Calculated properties

compound	symmetry	system	method	remark	result	measured
InGaTe2	P2/m	neutral In vacancy (site 2 of 2), 24-atom cell, from the pure elements	SevenNet-l3i5 (machine-learned potential)	-	formation energy 0.70 eV	-
alpha-quartz silica	P3221	(0001) facet, 9.1 Å thick film	PBE+D3(BJ)	-	ionization potential 8.59 eV	SiO2 (amorphous): ionisation energy 9.4 eV
Ga5Al2As7	Cm	germanium dopant on a gallium site (Ge_Ga) (site 2 of 5), 1-in-15 replacement	PET-MAD-S 1.6+D3(BJ) (machine-learned potential)	-	substitution energy 1.04 eV	-
ScHfFe4	F-43m	-	DFT-PBEsol	-	lattice constant a 6.857 Å	-
GeSi9	R3m	-	PET-OMAD-S (machine-learned potential)	-	elastic constant C44 44.42 GPa	-
PtSeS	P3m1	neutral O interstitial, 36-atom cell	rev-vdW-DF2	-	density of states within about 0.4 eV of the Fermi level 0.202 states/eV per atom	-
Tl4SeS3	Fmm2	-	DFT-r2SCAN	-	density 7.504 g/cm³; mean distance to the nearest neighbour 2.799 Å; lattice constant a 6.947 Å; lattice constant b 11.28 Å; lattice constant c 11.21 Å; mean distance from Se to its 2 nearest neighbours 2.686 Å	-
hcp Cu	P63/mmc	(0001) surface, 6.2 Å film	DFT-PBE	-	work function 4.38 eV	Cu (phase not stated): work function 4.59 eV (one particular crystal face)
Al5PAs3Sb	R3m	(11-20) facet, 6.1 Å thick film	DFT-r2SCAN	-	electron affinity 4.95 eV	-
ScAuGe	P4/nmm	(100) facet, 9.5 Å thick film	DFT-PBE	-	work function 3.77 eV	-
Al5GaP3As3	Cm	-	DFT-PBEsol	-	hole mass (harmonic mean over directions) 0.271 m_e; shear modulus (Hill average) 43.30 GPa; Young's modulus (Hill average) 109.8 GPa; highest zone-centre vibration of the computed cell 418.4 cm⁻¹; energy of mixing from Al2PAs and Ga2PAs in the R3m structure 4.709 meV/atom; Poisson's ratio (Hill average) 0.267	-
MnFe2Ni3	P2/m	-	WC	-	net magnetic moment 1.42 μB per atom	-
RuCo5	P2/m	(001) surface, 18.6 Å film	DFT-PBE	-	net magnetic moment 1.51 μB per atom	-
Sc2TiSiO7	Cm	-	DFT-PBEsol	doubtful	hole mass (harmonic mean over directions) 4.624 m_e	-
MgZn4O5	R3m	neutral oxygen vacancy (V_O) (site 4 of 5), 30-atom host supercell, chemical potentials taken from the elemental phases	optB88-vdW	doubtful: it includes the strain energy of another functional's geometry	formation energy 4.19 eV	-
Cs4Ba5Na3	Amm2	-	MS2	-	density of states within about 0.4 eV of the Fermi level 1.271 states/eV per atom	-
GeSi2N4	Pm	sulfur dopant on a nitrogen site (S_N) (site 6 of 8), 1-in-16 replacement	DFT-PBEsol	-	net spin moment of the cell 0.996 μB; largest spin moment on one atom 0.206 μB	-
epsilon-InSe	P-6m2	sheet, 2 layers	rSCAN	-	ionization potential 5.96 eV	-
c-boron nitride	-	(110) facet, 12.8 Å thick film	DFT-PBE	-	ionization potential 6.67 eV	-
silver pertechnetate	I41/a	(001) facet, 11.1 Å thick film	DFT (LDA)	-	electron affinity 6.05 eV	-
β-tin nitride	-	-	MACE-MPA-0 (machine-learned potential)	-	shear modulus (Hill average) 36.56 GPa; Young's modulus (Hill average) 100.2 GPa; elastic constant C11 178.1 GPa; elastic constant C12 103.4 GPa; elastic constant C13 93.08 GPa; elastic constant C33 223.7 GPa	Sn3N4 (γ, spinel, Fd-3m): shear modulus 64 GPa (nanoindentation)
Mg2Y Laves phase	-	strontium dopant on an yttrium site (Sr_Y), with 8.33% strontium	DFT-PBEsol	-	lattice constant a 6.031 Å; lattice constant c 9.797 Å; mean distance from the doped site to its 16 nearest neighbours 3.624 Å; change in volume per atom 1.492 %	-
ScInSi2O7	C2	-	DFT-PBE	-	formation energy -2.71 eV per atom	-
Hf4TaVNb2N8	Fmm2	-	DFT-PBEsol	-	mean distance from V to its 6 nearest neighbours 2.164 Å	-